Computed values

We ran HSE06 on a (110)-oriented slab of ScPtGaAl (thickness ≈ 12 Å, indices referred to the ordered cell, Lu substituted for the outermost Sc) and found that its electron work function is 3.1 eV.
We ran optPBE-vdW on a neutral Cs monovacancy (V(Cs)) (11-fold site) in Cs3MnI5 (I4/mcm) (36 atoms/cell) and found that its total spin magnetic moment of the cell is 19 μB and its largest local magnetic moment (spin contribution) is 4.204 μB.